Relaxed structures from a DFT study of interstitial La at the 90° Shockley partial in Si (Fd-3m)

They can include metastable forms and reference structures, such as a clean host or a free molecule. Learned potentials proposed many of the starting structures, and made any amorphous part.

The defect in the dipole's cell (LaSi576, charge -3), relaxed in r2SCAN:
577
Lattice="18.8433 -18.9121 -0.0004 21.0148 18.9121 -0.0003 0 0 15.3992" pbc="T T T"
Si 16.445 -13.012 0.021
Si 23.091 -12.984 0.037
Si 18.66 -12.218 0.024
Si 25.265 -12.139 0.041
Si 11.926 -9.854 0.012
Si 25.236 -9.799 0.005
Si 7.479 -6.648 0.031
Si 9.707 -5.783 0.032
Si 35.877 0.37 0.049
Si 32.95 6.658 0.011
Si 26.255 9.065 -0.002
Si 28.491 9.868 0.015
Si 15.17 12.183 0.034
Si 21.766 12.203 0.017
Si 17.373 12.942 0.001
Si 23.978 12.999 0.026
Si 17.309 15.274 0.01
Si 19.465 16.138 0.037
Si 21.017 -16.153 0.066
Si 16.546 -15.373 0.05
Si 9.702 -3.367 0.052
Si 31.931 -2.783 0.121
Si 5.081 -2.745 0.075
Si 38.088 -0.406 0.052
Si 2.499 0.401 0.131
Si 35.355 2.7 0.056
Si 8.648 2.894 0.118
Si 4.349 3.573 0.078
Si 23.888 15.358 0.053
Si 4.75 -0.389 0.208
Si 9.108 0.614 0.488
Si 32.679 -0.6 0.795
Si 11.36 0.615 1.464
Si 15.742 -0.406 1.733
Si 13.144 -3.48 1.833
Si 15.436 -2.75 1.843
Si 34.764 -0.62 1.845
Si 22.305 -0.402 1.842
Si 28.838 -0.448 1.844
Si 17.989 0.385 1.803
Si 24.52 0.416 1.843
Si 18.282 2.733 1.847
Si 11.777 2.901 1.798
Si 13.99 3.592 1.826
Si 15.265 -12.272 1.936
Si 15.258 -9.887 1.915
Si 21.939 -9.847 1.924
Si 28.517 -9.791 1.89
Si 17.491 -9.089 1.914
Si 10.809 -9.027 1.939
Si 24.136 -9.029 1.925
Si 30.73 -6.766 1.894
Si 17.526 -6.723 1.887
Si 24.152 -6.683 1.9
Si 10.825 -6.624 1.944
Si 13.078 -5.86 1.879
Si 19.752 -5.924 1.891
Si 26.361 -5.897 1.892
Si 19.855 -3.566 1.865
Si 26.426 -3.553 1.884
Si 22.076 -2.753 1.873
Si 28.645 -2.801 1.913
Si 24.927 2.75 1.871
Si 20.513 3.542 1.865
Si 27.216 3.509 1.903
Si 34.041 5.797 1.94
Si 14.053 5.933 1.865
Si 20.634 5.899 1.887
Si 27.319 5.881 1.9
Si 29.575 6.643 1.947
Si 16.261 6.7 1.882
Si 22.863 6.7 1.897
Si 9.688 6.803 1.877
Si 16.281 9.045 1.914
Si 29.605 9.043 1.94
Si 22.904 9.061 1.919
Si 11.897 9.825 1.887
Si 18.485 9.834 1.918
Si 25.132 9.854 1.927
Si 18.456 12.184 1.945
Si 25.115 12.222 1.948
Si 20.651 12.989 1.947
Si 17.698 -16.161 1.973
Si 19.893 -15.358 1.982
Si 19.783 -13.003 1.951
Si 21.982 -12.201 1.956
Si 32.918 -5.987 1.985
Si 6.325 -5.879 1.961
Si 6.258 -3.507 1.99
Si 35.088 -2.926 1.965
Si 8.476 -2.642 2.009
Si 39.042 0.393 2.024
Si 31.719 2.63 2.004
Si 5.444 2.766 2.012
Si 34.059 3.38 1.951
Si 7.572 3.662 2.03
Si 7.509 5.994 1.97
Si 20.556 15.343 1.971
Si 22.748 16.146 1.984
Si 32.886 -3.654 2.061
Si 1.431 -0.406 2.051
Si 5.818 0.418 2.155
Si 8.095 -0.303 2.351
Si 31.156 0.286 2.352
Si 12.384 -0.303 3.455
Si 14.668 0.396 3.632
Si 12.029 -2.647 3.749
Si 19.043 -0.415 3.744
Si 27.779 0.375 3.74
Si 14.997 2.742 3.745
Si 10.777 3.756 3.747
Si 18.614 -9.867 3.841
Si 14.151 -9.066 3.835
Si 20.829 -9.066 3.843
Si 27.414 -9.044 3.818
Si 14.183 -6.685 3.806
Si 20.853 -6.709 3.817
Si 27.408 -6.723 3.816
Si 29.627 -6.042 3.813
Si 16.429 -5.918 3.806
Si 23.064 -5.9 3.82
Si 29.629 -3.735 3.824
Si 16.53 -3.557 3.774
Si 23.151 -3.547 3.797
Si 18.779 -2.765 3.787
Si 25.364 -2.751 3.8
Si 25.561 -0.4 3.759
Si 21.273 0.405 3.773
Si 21.593 2.749 3.79
Si 28.303 2.694 3.845
Si 17.218 3.532 3.773
Si 23.844 3.554 3.804
Si 17.326 5.889 3.804
Si 23.967 5.912 3.821
Si 10.78 6.062 3.791
Si 12.997 6.746 3.793
Si 19.542 6.687 3.814
Si 26.214 6.691 3.833
Si 19.578 9.042 3.84
Si 12.995 9.069 3.815
Si 26.256 9.066 3.85
Si 15.199 9.825 3.85
Si 21.791 9.845 3.846
Si 21.013 -16.158 3.912
Si 16.514 -15.39 3.876
Si 16.427 -13.026 3.861
Si 23.083 -12.995 3.885
Si 18.646 -12.228 3.866
Si 25.255 -12.156 3.889
Si 11.918 -9.869 3.857
Si 25.217 -9.823 3.853
Si 7.481 -6.65 3.88
Si 9.709 -5.785 3.88
Si 9.704 -3.369 3.901
Si 5.08 -2.747 3.924
Si 37.873 -0.42 3.897
Si 35.553 0.333 3.884
Si 35.303 2.702 3.869
Si 30.627 3.425 3.936
Si 4.345 3.566 3.926
Si 30.681 5.823 3.895
Si 32.925 6.641 3.866
Si 28.493 9.866 3.869
Si 15.171 12.155 3.897
Si 21.764 12.203 3.87
Si 17.356 12.956 3.885
Si 23.978 12.997 3.876
Si 17.284 15.296 3.933
Si 23.887 15.356 3.903
Si 19.438 16.145 3.899
Si 31.757 -2.858 3.989
Si 2.503 0.398 3.973
Si 8.65 2.894 3.967
Si 4.752 -0.392 4.055
Si 9.11 0.615 4.341
Si 31.105 -0.634 4.501
Si 11.36 0.615 5.314
Si 28.918 -0.635 5.496
Si 15.731 -0.404 5.583
Si 11.776 2.901 5.649
Si 28.514 -9.792 5.741
Si 30.723 -6.774 5.749
Si 17.539 -6.708 5.734
Si 24.132 -6.706 5.749
Si 13.077 -5.861 5.727
Si 19.766 -5.914 5.739
Si 26.335 -5.939 5.74
Si 19.869 -3.557 5.714
Si 26.37 -3.608 5.728
Si 13.143 -3.481 5.683
Si 28.577 -2.929 5.726
Si 15.434 -2.75 5.692
Si 22.096 -2.744 5.722
Si 22.342 -0.394 5.697
Si 17.977 0.387 5.655
Si 24.574 0.417 5.704
Si 18.28 2.734 5.697
Si 24.932 2.757 5.735
Si 20.513 3.543 5.715
Si 13.988 3.592 5.676
Si 14.051 5.934 5.715
Si 20.633 5.899 5.737
Si 16.26 6.695 5.735
Si 22.862 6.7 5.747
Si 9.687 6.802 5.728
Si 11.897 9.82 5.743
Si 17.678 -16.162 5.804
Si 19.879 -15.363 5.821
Si 13.078 -13.034 5.79
Si 19.774 -13.008 5.795
Si 15.304 -12.227 5.784
Si 21.973 -12.209 5.801
Si 15.279 -9.856 5.762
Si 21.929 -9.857 5.772
Si 17.508 -9.07 5.762
Si 10.808 -9.031 5.787
Si 24.124 -9.047 5.774
Si 10.825 -6.627 5.794
Si 32.908 -5.981 5.818
Si 6.326 -5.878 5.808
Si 6.261 -3.508 5.836
Si 34.983 -2.784 5.831
Si 38.992 0.389 5.811
Si 31.929 2.671 5.844
Si 27.215 3.522 5.764
Si 34.16 3.505 5.803
Si 27.317 5.889 5.766
Si 7.509 5.993 5.819
Si 29.573 6.653 5.811
Si 16.282 9.038 5.771
Si 29.602 9.048 5.8
Si 22.904 9.061 5.768
Si 18.485 9.83 5.772
Si 25.133 9.854 5.777
Si 18.455 12.178 5.803
Si 25.117 12.222 5.796
Si 20.646 12.994 5.795
Si 20.552 15.352 5.821
Si 22.745 16.148 5.828
Si 32.844 -3.65 5.886
Si 8.478 -2.643 5.857
Si 1.399 -0.407 5.862
Si 34.59 -0.437 5.899
Si 5.448 2.766 5.858
Si 7.574 3.663 5.879
Si 5.826 0.419 5.996
Si 8.098 -0.304 6.2
Si 32.328 0.343 6.191
Si 12.379 -0.303 7.309
Si 28.016 0.306 7.499
Si 14.663 0.398 7.485
Si 16.533 -3.552 7.623
Si 18.785 -2.762 7.634
Si 25.387 -2.738 7.649
Si 12.027 -2.648 7.599
Si 19.044 -0.412 7.588
Si 25.714 -0.394 7.574
Si 21.275 0.406 7.611
Si 14.993 2.744 7.596
Si 28.375 2.661 7.649
Si 21.592 2.751 7.642
Si 17.215 3.53 7.624
Si 10.775 3.755 7.599
Si 10.78 6.062 7.642
Si 12.998 6.745 7.646
Si 21.014 -16.156 7.748
Si 16.556 -15.359 7.73
Si 16.453 -12.999 7.712
Si 23.083 -12.993 7.732
Si 18.667 -12.209 7.717
Si 25.255 -12.155 7.738
Si 11.923 -9.857 7.71
Si 18.627 -9.851 7.691
Si 25.218 -9.82 7.703
Si 14.159 -9.057 7.685
Si 20.84 -9.055 7.694
Si 27.416 -9.04 7.67
Si 14.187 -6.678 7.656
Si 20.864 -6.697 7.668
Si 27.413 -6.717 7.668
Si 7.479 -6.642 7.731
Si 29.633 -6.028 7.67
Si 16.435 -5.913 7.654
Si 23.076 -5.889 7.672
Si 9.709 -5.784 7.73
Si 29.634 -3.719 7.665
Si 23.169 -3.534 7.651
Si 35.358 2.749 7.73
Si 23.844 3.557 7.659
Si 30.708 5.801 7.73
Si 17.325 5.886 7.657
Si 23.964 5.916 7.673
Si 19.542 6.683 7.664
Si 26.21 6.697 7.688
Si 32.941 6.657 7.716
Si 19.58 9.037 7.689
Si 12.996 9.068 7.669
Si 26.254 9.072 7.703
Si 15.196 9.837 7.697
Si 21.791 9.845 7.693
Si 28.489 9.878 7.718
Si 15.163 12.173 7.739
Si 21.767 12.204 7.712
Si 17.346 12.987 7.718
Si 23.979 13.001 7.721
Si 17.251 15.339 7.747
Si 23.893 15.359 7.744
Si 19.429 16.151 7.743
Si 9.703 -3.368 7.75
Si 31.776 -2.856 7.819
Si 5.084 -2.744 7.767
Si 37.977 -0.4 7.76
Si 2.5 0.4 7.784
Si 35.731 0.396 7.761
Si 8.647 2.894 7.818
Si 30.714 3.385 7.75
Si 4.346 3.567 7.769
Si 4.749 -0.39 7.884
Si 31.368 -0.566 8.203
Si 9.109 0.615 8.19
Si 11.356 0.615 9.17
Si 29.129 -0.567 9.354
Si 15.733 -0.404 9.433
Si 13.143 -3.479 9.533
Si 15.435 -2.749 9.541
Si 22.366 -0.391 9.519
Si 17.981 0.385 9.504
Si 24.611 0.405 9.496
Si 18.276 2.733 9.548
Si 11.775 2.902 9.502
Si 13.987 3.595 9.529
Si 13.099 -13.017 9.64
Si 19.793 -12.993 9.646
Si 15.322 -12.211 9.634
Si 15.288 -9.843 9.613
Si 21.943 -9.842 9.623
Si 28.516 -9.791 9.591
Si 17.517 -9.06 9.613
Si 10.81 -9.025 9.637
Si 24.138 -9.028 9.624
Si 30.728 -6.766 9.605
Si 17.543 -6.7 9.585
Si 24.154 -6.683 9.6
Si 10.825 -6.622 9.645
Si 13.078 -5.858 9.577
Si 19.771 -5.908 9.589
Si 26.361 -5.903 9.591
Si 19.873 -3.551 9.564
Si 26.427 -3.561 9.576
Si 28.646 -2.854 9.576
Si 22.102 -2.74 9.57
Si 24.957 2.747 9.57
Si 20.507 3.541 9.564
Si 27.258 3.492 9.577
Si 14.05 5.938 9.57
Si 20.632 5.896 9.586
Si 27.33 5.871 9.599
Si 16.259 6.7 9.584
Si 22.858 6.703 9.597
Si 29.582 6.652 9.635
Si 9.687 6.803 9.578
Si 16.281 9.045 9.615
Si 29.603 9.049 9.637
Si 22.903 9.063 9.617
Si 11.899 9.827 9.595
Si 18.484 9.836 9.611
Si 25.129 9.86 9.626
Si 18.457 12.187 9.629
Si 25.116 12.228 9.645
Si 20.653 12.992 9.638
Si 17.723 -16.145 9.65
Si 19.912 -15.347 9.669
Si 21.989 -12.195 9.652
Si 32.913 -5.961 9.669
Si 6.324 -5.871 9.658
Si 32.847 -3.628 9.735
Si 6.26 -3.502 9.685
Si 34.998 -2.769 9.673
Si 8.477 -2.641 9.706
Si 1.468 -0.4 9.707
Si 34.722 -0.405 9.717
Si 39.102 0.414 9.65
Si 31.981 2.66 9.683
Si 5.439 2.766 9.707
Si 34.194 3.527 9.655
Si 7.568 3.662 9.729
Si 7.507 5.993 9.669
Si 20.564 15.347 9.653
Si 22.757 16.148 9.67
Si 5.814 0.418 9.837
Si 8.089 -0.303 10.046
Si 32.49 0.347 10.003
Si 12.38 -0.303 11.16
Si 27.951 0.338 11.25
Si 14.665 0.396 11.336
Si 19.059 -0.412 11.432
Si 25.676 -0.385 11.408
Si 21.298 0.403 11.445
Si 14.995 2.742 11.446
Si 18.634 -9.843 11.542
Si 14.163 -9.053 11.535
Si 20.847 -9.049 11.544
Si 27.42 -9.032 11.519
Si 14.188 -6.674 11.507
Si 20.868 -6.693 11.518
Si 27.419 -6.709 11.519
Si 29.639 -6.008 11.525
Si 16.437 -5.91 11.505
Si 23.08 -5.886 11.521
Si 29.659 -3.696 11.516
Si 16.534 -3.55 11.473
Si 23.177 -3.531 11.498
Si 18.787 -2.761 11.484
Si 25.398 -2.735 11.496
Si 12.027 -2.647 11.451
Si 35.902 0.42 11.541
Si 21.594 2.75 11.484
Si 28.381 2.671 11.504
Si 17.215 3.532 11.474
Si 23.845 3.55 11.488
Si 10.774 3.758 11.45
Si 17.324 5.889 11.505
Si 23.966 5.911 11.516
Si 10.78 6.067 11.494
Si 19.541 6.684 11.511
Si 26.212 6.692 11.518
Si 12.996 6.755 11.5
Si 19.58 9.039 11.531
Si 12.996 9.082 11.525
Si 26.255 9.069 11.545
Si 15.2 9.842 11.545
Si 21.791 9.846 11.543
Si 21.014 -16.152 11.61
Si 16.598 -15.343 11.574
Si 16.47 -12.986 11.561
Si 23.086 -12.989 11.585
Si 18.681 -12.2 11.568
Si 25.259 -12.151 11.589
Si 11.927 -9.852 11.56
Si 25.222 -9.816 11.554
Si 7.478 -6.641 11.578
Si 9.708 -5.782 11.58
Si 9.701 -3.365 11.601
Si 5.084 -2.743 11.62
Si 38.099 -0.397 11.579
Si 35.418 2.757 11.561
Si 30.723 3.411 11.554
Si 4.347 3.57 11.626
Si 30.712 5.82 11.555
Si 32.952 6.665 11.562
Si 28.489 9.878 11.559
Si 15.176 12.177 11.58
Si 21.768 12.204 11.561
Si 17.365 12.974 11.555
Si 23.98 13.001 11.573
Si 17.293 15.32 11.56
Si 23.892 15.36 11.595
Si 19.464 16.146 11.579
Si 31.788 -2.793 11.662
Si 4.762 -0.387 11.744
Si 2.519 0.405 11.651
Si 8.646 2.896 11.668
Si 31.29 -0.489 11.848
Si 9.103 0.614 12.037
Si 11.354 0.613 13.019
Si 28.669 -0.667 13.19
Si 15.74 -0.405 13.28
Si 17.989 0.385 13.348
Si 24.592 0.412 13.341
Si 11.774 2.899 13.349
Si 28.522 -9.775 13.443
Si 17.544 -6.699 13.436
Si 13.079 -5.859 13.429
Si 19.771 -5.908 13.439
Si 26.331 -5.948 13.445
Si 19.873 -3.553 13.413
Si 26.372 -3.625 13.432
Si 13.144 -3.479 13.384
Si 28.578 -2.945 13.437
Si 15.436 -2.749 13.392
Si 22.101 -2.742 13.417
Si 22.353 -0.392 13.375
Si 32.852 0.401 13.387
Si 18.282 2.733 13.395
Si 32.085 2.748 13.411
Si 24.929 2.752 13.416
Si 20.514 3.542 13.411
Si 27.21 3.512 13.39
Si 13.987 3.591 13.377
Si 14.052 5.933 13.415
Si 20.633 5.899 13.435
Si 27.316 5.884 13.441
Si 16.259 6.7 13.434
Si 22.862 6.7 13.443
Si 9.69 6.815 13.43
Si 17.703 -16.152 13.521
Si 19.897 -15.353 13.534
Si 13.117 -12.997 13.488
Si 19.784 -13 13.502
Si 15.336 -12.2 13.485
Si 21.981 -12.204 13.506
Si 21.932 -9.854 13.476
Si 15.293 -9.836 13.464
Si 17.52 -9.058 13.464
Si 10.81 -9.026 13.487
Si 24.126 -9.047 13.476
Si 24.129 -6.711 13.453
Si 30.739 -6.729 13.461
Si 10.825 -6.622 13.495
Si 6.324 -5.877 13.51
Si 32.932 -5.946 13.508
Si 32.895 -3.608 13.549
Si 6.257 -3.505 13.539
Si 35.067 -2.818 13.492
Si 34.984 -0.456 13.469
Si 39.112 0.411 13.525
Si 34.284 3.552 13.495
Si 7.512 6.001 13.521
Si 29.568 6.662 13.457
Si 16.282 9.046 13.466
Si 22.904 9.061 13.466
Si 29.601 9.055 13.481
Si 18.489 9.826 13.458
Si 11.901 9.854 13.452
Si 25.132 9.854 13.474
Si 18.466 12.171 13.472
Si 25.115 12.224 13.496
Si 20.657 12.989 13.49
Si 20.569 15.344 13.506
Si 22.76 16.149 13.525
Si 8.475 -2.641 13.558
Si 1.476 -0.398 13.574
Si 5.444 2.77 13.561
Si 7.572 3.667 13.581
Si 5.812 0.42 13.702
Si 8.09 -0.302 13.9
La 30.539 0.602 14.832
Si 12.387 -0.304 15.006
Si 27.704 0.306 15.244
Si 14.672 0.396 15.184
Si 16.533 -3.554 15.323
Si 18.783 -2.763 15.333
Si 12.028 -2.647 15.3
Si 19.051 -0.414 15.282
Si 25.511 -0.439 15.312
Si 21.282 0.405 15.3
Si 14.998 2.742 15.294
Si 21.593 2.75 15.338
Si 28.262 2.698 15.332
Si 17.219 3.531 15.322
Si 23.842 3.554 15.345
Si 10.776 3.756 15.297
Si 10.781 6.064 15.34
Si 12.999 6.746 15.343
Si 18.619 -9.86 15.395
Si 14.159 -9.058 15.387
Si 20.832 -9.065 15.397
Si 27.438 -9.002 15.372
Si 14.187 -6.679 15.358
Si 20.85 -6.71 15.371
Si 27.453 -6.667 15.371
Si 16.434 -5.914 15.356
Si 23.059 -5.907 15.374
Si 29.676 -5.915 15.381
Si 23.14 -3.558 15.354
Si 29.716 -3.562 15.396
Si 25.356 -2.785 15.353
Si 30.709 3.504 15.396
Si 17.327 5.888 15.354
Si 23.965 5.912 15.367
Si 30.695 5.879 15.39
Si 19.543 6.687 15.364
Si 26.212 6.69 15.374
Si 19.579 9.043 15.387
Si 12.999 9.07 15.365
Si 15.197 9.845 15.394
Si 21.792 9.844 15.394
